KEr2CuS4 (Cmcm), (001) surface by r²SCAN → specific surface energy 0.6 J/m^2
Ba2Fe2As4O11 (#140) by r2SCAN+U → E_form -2.0 eV/atom
Co15CuB16 (Pm), no spin by r²SCAN → mass density 7.62 g/cm3, cohesive energy of the solid 5.68 eV/atom, electronic density of states at the Fermi level N(EF) 0.215 per eV per atom
KLiO (#64) by HSE06 → mean atomic volume 15 A^3/atom